gallium(III) nitride, H-Al pair (H_i–Al_Ga), charge -1, Cs symmetry, atom: the defect's Al, with 1 H and 4 N as neighbours | r²SCAN | highest local vibrational mode (LVM) frequency with only this atom allowed to move 459 cm^-1 | Einstein-oscillator wavenumber ν̃_E for one atom vibrating along its second-stiffest axis in an otherwise rigid lattice 447 cm^-1 | lowest vibrational wavenumber from the single-atom partial Hessian (all other atoms frozen) 398 cm^-1
non-crystalline SiO2 | DD-PBE0 on r2SCAN+rVV10 cells (remark: a learned potential made the glass) | computed E_g (tail states included) 10.58 eV
tetragonal P42/nmc ZrO2 with Ge substituting 3.12% of the cations, fully relaxed, single Zr31GeO64 SQS | r2SCAN+rVV10 (remark: this method missed its lab check) | mean strain-clamped static permittivity, electronic plus ionic 42.0 | lowest principal static dielectric constant at constant strain 19.1 | intermediate principal static dielectric constant at constant strain 53.1 | largest principal static ε_r at constant strain 53.8
monoclinic hafnia, Si substituting for Hf, 1×10²⁰ cm⁻³ neutral defects, Si displaced from the lattice site after relaxation | r2SCAN + T-matrix and Boltzmann transport (remark: this method missed its lab check; the host's anharmonic force constants fit less well than usual) | mean defect-induced phonon scattering rate at 1.5 THz 8.7 ns⁻¹ | mean defect-induced phonon scattering rate at 2 THz 35 ns⁻¹ | mean defect-induced phonon scattering rate at 3 THz 88 ns⁻¹ | mean defect-induced phonon scattering rate at 4 THz 100 ns⁻¹ | mean defect-induced phonon scattering rate at 6 THz 120 ns⁻¹ | mean defect-induced phonon scattering rate at 8 THz 160 ns⁻¹
reaction Mo(CH2CHCH2)Cp(CO)2* → MoCp(CO)2* + CH2CHCH2* on Mo(110) precovered with 1.7 CH2CHCH2 per nm², periodic surface cell of 1.75 square nanometres | harmonic transition-state theory on RPBE//rev-vdW-DF2 (remark: may be too fast, as any rise to the separated fragments isn't counted) | log10 of the reactive sticking probability at 300 °C, assuming no blocking by the layer 0.0
rutile phase of TiO2, I-4 film in (001) orientation, strained toward MoO2 by 50% of the lattice mismatch, ideal rutile axes labeled so that a ≤ b, one domain, fixed lattice vectors, T = 0 K | r2SCAN+rVV10 with PBEsol's Born charges and ε∞ (remark: this method missed its lab check; undoped rutile TiO2 comes out much too soft) | isotropic average of the static dielectric tensor 145 | out-of-plane static dielectric constant 206 | ε_a(0) 115 | static ε_r along b 115 | static permittivity parallel to the c axis 206
Ir(111)-(2×2)-O (θ = 1/4, fcc sites), C atom (bonded to 3 H and Si; one of 3 alike) of intact adsorbed SiHMe3, adsorption density 0.98 nm⁻² | r2SCAN on r2SCAN+rVV10 geometries (remark: at best metastable, as a reacted form is lower) | C Bader charge (ground state) -0.81 e | Bader charge of C with the core hole (hole charge included) -1.43 e | increase in the adsorbate's Bader electron population with the core hole (an overestimate of the charge transfer) 0.33
Br adatom on OH/H-terminated Si(100)-(2×1) (one of each per dimer, all OH on the same side of the row), 0.85/nm² coverage | r2SCAN+rVV10 (remark: not checked against measurements; a self-trapped state could be lower; the gap nearly closes, so it's sensitive to the cell and method) | E_ad (negative values indicate attraction to the surface) -1.53 eV | adsorption energy per half Br2 molecule consumed, free Br2 as reference -0.36 eV
antipolar orthorhombic (Pbca) ZrO2 with Ce on 12.5% of the cation sites, with the dopants filling adjacent cation planes in turn, normal to the polar phase's c axis, no external stress, supercell composition Zr28Ce4O64 | HSE06 on r2SCAN+rVV10 geometries (remark: not checked against measurements) | energy of the highest filled state with respect to the polar Pca2_1 phase's, with the anions as the alignment reference -0.11 eV | lowest unoccupied level relative to that of the polar Pca21 phase, aligned at the anions 0.00 eV
In-Ga-Zn oxide (amorphous, 2:1:2 metal atomic ratio), Zn atom (bonded to 4 O; 3.62 Å from the defect) at an O vacancy holding two H (charge 0; as two H on metals; the missing O was bonded to 3 In and 1 Ga; nearest metals Ga at 1.9 Å, In at 2.3 Å, In at 2.6 Å, In at 2.6 Å and Ga at 3.3 Å) | r²SCAN (remark: not checked against measurements; a learned potential made the glass; with the core hole its sign may differ) | Zn 1s XPS binding energy shift (initial-state approximation) referenced to the mean of all Zn sites in the defect-free film 0.18 eV | Zn 1s BE shift (initial state only, same atom, defective minus pristine) -0.16 eV
gas-phase dissociative electron attachment e⁻ + CF3CF=CHF → CHF=CF⁻ + CF3, parent molecule: (Z)-1,2,3,3,3-pentafluoropropene | PBE0-D3(BJ)//ωB97X-D3(BJ) (remark: not checked against measurements) | thermodynamic threshold energy at 0 K 2.71 eV
Si dangling bond (back-bonded to one Ge, one O and one Si) with added S near the interface between HfO2/SiO2 and Si0.75Ge0.25(001) strained to the Si lattice, Si0.75Ge0.25 side, 0.6 Å from interface 1, i.e. the upper (001) face of Si0.75Ge0.25 meeting SiO2 | r²SCAN (remark: one site in one model; the site was built around H, so may be tight; a lower structure may be missing; not checked against measurements) | binding energy E_b referenced to an isolated S atom, positive for a bound state, with the defect charge unchanged at 0 3.79 eV | binding energy E_b referenced to an isolated S atom, positive for a bound state, with the defect charge unchanged at -1 4.57 eV | energy gain upon attaching an isolated sulfur atom with the electron chemical potential at the VBM of Si0.75Ge0.25 3.79 eV | E_b vs. free S atom (E_F = E_v + E_g/2 in Si0.75Ge0.25, > 0 if bound) 3.97 eV | BE w.r.t. free S atom (positive = bound, E_F at Si0.75Ge0.25 CB edge) 4.26 eV
the reaction Rh(EtCp)(CO)2* + O* → Rh(CO)2* + cyclo[C(CH2CH3)(O)CHCHCHCH]* on Rh(111) | harmonic transition-state theory on RPBE//rev-vdW-DF2 (remark: the saddle is only one stage's, and another may be higher; DFT didn't follow the whole path) | log10 of the site-normalized forward rate constant in s⁻¹ at unit coverages, 200 °C -13.5 | log10 of the site-normalized forward rate constant in s⁻¹ at unit coverages, 300 °C -9.1 | log10 of the site-normalized forward rate constant in s⁻¹ at unit coverages, 400 °C -6.0 | log10 of the reverse rate constant in s⁻¹ at 300 °C, per site at unit coverages -2.1
gaseous C6F5, name: pentafluorophenyl radical | ωB97M-V//ωB97X-D3(BJ) | energy change of the anion on relaxation from the neutral geometry -0.34 eV
rutile TiO2 with 2 La for Ti and 1 O vacancy in 8 formula units, lowest arrangement found, (110) film at +2% biaxial strain, space group P1, the ideal rutile cell's axes a ≤ b | GGA-PBEsol (remark: the same calculation in r2SCAN+rVV10 missed its lab check; the rutile cell is partly reconstructed; for one orientation of the dopants; r2SCAN+rVV10 missed a lab check of how strain shifts anatase's soft mode; undoped rutile TiO2 comes out much too soft) | frequency of the soft mode polarized along a 205 cm^-1 | soft phonon frequency for polarization along b 148 cm^-1 | wavenumber of the soft transverse optical phonon polarised along c 200 cm^-1 | soft-mode dielectric strength normalised to the sum over all polar phonons (E ∥ a) 0.10 | relative contribution of the soft mode to the lattice dielectric constant along b 0.11 | soft-mode fraction of the ionic dielectric tensor component ε_ion,cc 0.12
bare W(110) surface, ordered monolayer of the alkyne C8H6 (R-C≡CH → RCC* + ½ H2, R = phenyl), 4.04 molecules/nm², 2 per cell | r2SCAN+rVV10 on rev-vdW-DF2 geometries (remark: this kind of calculation missed its lab check; such changes were mostly too negative) | ΔΦ -1.16 eV
the reaction CH2C* → CH2* + C* on Si-terminated MnP-type RhSi(011) (axes b < a < c) | optB88-vdW//rev-vdW-DF2 (remark: the same calculation in rev-vdW-DF2 missed its lab check) | activation barrier relative to the adsorbed reactant 2.05 eV
transition state of the gas-phase abstraction Ni(dmap)2 + H → Ni(CH3N(CH3)CHCH(CH3)O)(dmap) + H2, doublet path; dmap: 1-dimethylamino-2-propoxide | ωB97X-D3(BJ) (remark: spin-contaminated) | abs(ν_imag) 1306 cm^-1 | Σq_Hirshfeld (atoms of reactant 1) 0.05 e | net spin population (α − β) on the first reactant moiety 0.59
gas-phase reaction Ti(GeH3)Cl3 → TiCl3 + GeH3 | PBE0-D3(BJ) (remark: not checked against measurements) | bond dissociation enthalpy at 298 K 153.3 kJ mol⁻¹ | reaction entropy ΔS_r (298 K, 1 bar) 159 J/(mol K)
monolayer MoS2 with an adsorbed Ir_5 cluster, lowest total energy among the structures sampled, no cluster-surface reaction | GGA-PBEsol (remark: the same calculation in r2SCAN+rVV10 missed its lab check; rests on an intact structure that is metastable against reacting with the surface; the program warned about an electronic state) | fragmentation energy into adsorbed clusters of 3 and 2 atoms 3.08 eV
amorphous gallium zinc oxide with an atomic Ga:Zn ratio of 1:5, Zn atom (bonded to 4 O; 3.47 Å from the defect) at an O vacancy (charge +2; the missing O was bonded to 1 Ga and 3 Zn; nearest metals Zn at 2.1 Å, Zn at 2.2 Å, Zn at 2.3 Å, Ga at 2.4 Å and Zn at 3.5 Å) | LAK on r2SCAN geometries (remark: such values missed their lab check; a learned potential made the glass; includes a lasting rearrangement of the glass) | ⁶⁷Zn quadrupole coupling C_Q (eQV_zz/h) 22.5 MHz
gaseous GaMe(NMe3), name: methyl(trimethylamine)gallium | binary-encounter-Bethe (BEB) theory on Hartree-Fock orbitals with an ωB97M-V threshold (remark: not checked against measurements) | electron-impact total ionization cross section (TICS) at 8 eV 0.444 Å² | electron-impact total ionization cross section (TICS) at 10 eV 1.21 Å² | electron-impact total ionization cross section (TICS) at 12 eV 2.00 Å² | electron-impact total ionization cross section (TICS) at 15 eV 3.41 Å² | electron-impact total ionization cross section (TICS) at 20 eV 6.94 Å² | electron-impact total ionization cross section (TICS) at 30 eV 12.1 Å²
isolated Al2O3(010) slab of 7 cation layers built from the θ phase (C2/m), Miller indices referred to a 11.8 × 2.9 × 5.6 Å cell, clean surface | PBEsol on r2SCAN+rVV10 geometries (remark: not checked against measurements) | energy of the crystal that it was cut from relative to the bulk α (corundum, R-3c) phase 94.7 meV per cation
β-silicon nitride [P6_3/m], Ge-C pair (Ge_Si–C_N), charge 0, spin 1/2, on the N site with 3 Si at a mean 1.73 Å, about Cs symmetry, nucleus: Ge with 3 N at 1.82 Å and 1 C at 1.86 Å, part of the defect, 1.86 Å from the atom with the most spin | DD-PBE0 on HSE06 geometries (remark: the isotropic part lacks core polarization) | isotropic component of the germanium-73 hyperfine tensor 21.7 MHz | ⁷³Ge axial hyperfine parameter b (defined by A∥ = a + 2b) -0.72 MHz
VS + S⁺ + 2e⁻ channel in the electron ionization of gas-phase VS2 | ωB97M-V//ωB97X-D3(BJ) (remark: not checked against measurements; unsure, as CCSD(T) disagrees) | thermodynamic threshold energy at 0 K 14.19 eV
polar Pca2₁ phase of ZrO2 with 12.5 cat.% Sc and F on 6.25% of anion sites, fully relaxed, one Zr28Sc4O60F4 special quasirandom structure (SQS), single-domain, x_1 along the long axis and x_3 along P, with P referenced to fluorite | r2SCAN+rVV10 (remark: not checked against measurements) | piezoelectric strain constant d33 -1.9 pm/V | piezoelectric strain constant d31 -2.3 pm/V | piezoelectric strain constant d32 -3.0 pm/V | piezoelectric strain constant d15 -3.2 pm/V | piezoelectric strain constant d24 7.2 pm/V | effective thin-film piezoelectric constant d33,f, clamped in plane, along c -3.60 pm/V
In-Ga-Zn oxide (amorphous, 3:1:1 metal atomic ratio), In atom (bonded to 6 O at 2.09 to 2.54 Å), undefected host, quenched structure no. 3 | HSE06 on r2SCAN geometries (remark: such values missed their lab check, which had only other elements; a learned potential made the glass) | ¹¹⁵In NQCC (C_Q) -238 MHz
monoclinic (P21/c) HfO2 with Be on 9.38% of the cation sites and compensating vacancies on 4.69% of the O sites, stress-free, one quasi-random Hf29Be3O61 cell | HSE06 on r2SCAN+rVV10 geometries (remark: not checked against measurements) | computed bandgap (counting any defect levels) 5.23 eV
polar Pca2₁ phase of ZrO2 with 3.12 cat.% La and Cl on 1.56% of anion sites, fully relaxed, one Zr31LaO63Cl special quasirandom structure (SQS), single-domain, x_1 along the long axis and x_3 along P, with P referenced to fluorite | HSE (remark: not checked against measurements) | elastic stiffness C11 319 GPa | elastic stiffness C22 376 GPa | elastic stiffness C33 374 GPa | elastic stiffness C23 123 GPa | elastic stiffness C13 87 GPa | elastic stiffness C12 123 GPa
amorphous indium gallium oxide with an atomic In:Ga ratio of 1:1, Ga atom (with a share of the trapped electrons; neighbours O at 1.82, 1.86 and 1.90 Å; nearest metal In at 2.60 Å; 4.5 Å from the defect) at interstitial H (charge -1; as a hydroxyl; nearest metals Ga at 2.5 Å, In at 2.6 Å, In at 2.8 Å, In at 2.9 Å and In at 3.0 Å) | r²SCAN (remark: such values missed their lab check; a learned potential made the glass; metals trap two of the electrons, and in HSE06 such forms are almost never as stable as charge +1; includes a lasting rearrangement of the glass) | nuclear quadrupole coupling constant C_Q of ⁷¹Ga 11.9 MHz | η (EFG) 0.42
the gas-phase oxidative addition Ir(EtCp) + H2O → IrH(EtCp)(OH) | transition-state theory with Eckart tunneling on PW6B95-D3(BJ)//ωB97X-D3(BJ) (remark: the same calculation in ωB97M-V missed its lab check on rates; needs a change of spin, so may be far slower; overstated, as the saddle lies below the reactants; may be far slower at low pressure; strong spin-orbit coupling is left out) | log10 of the high-pressure rate constant k_∞ (cm³ molecule⁻¹ s⁻¹) on the singlet potential energy surface at T = 100 °C -9.3 | log10 of the high-pressure rate constant k_∞ (cm³ molecule⁻¹ s⁻¹) on the singlet potential energy surface at T = 200 °C -9.3 | log10 of the high-pressure rate constant k_∞ (cm³ molecule⁻¹ s⁻¹) on the singlet potential energy surface at T = 300 °C -9.5 | log10 of the high-pressure rate constant k_∞ (cm³ molecule⁻¹ s⁻¹) on the singlet potential energy surface at T = 400 °C -10.0
two-atom system of uncharged Li and Y in free space, lowest-energy state found, separate α and β spatial orbitals | scalar-relativistic r2SCAN | spin-squared expectation value ⟨S²⟩ at 1.4 Å 2.09 | spin-squared expectation value ⟨S²⟩ at 1.5 Å 2.10 | spin-squared expectation value ⟨S²⟩ at 1.6 Å 2.12 | spin-squared expectation value ⟨S²⟩ at 1.8 Å 2.17 | spin-squared expectation value ⟨S²⟩ at 2 Å 2.23 | spin-squared expectation value ⟨S²⟩ at 2.2 Å 2.27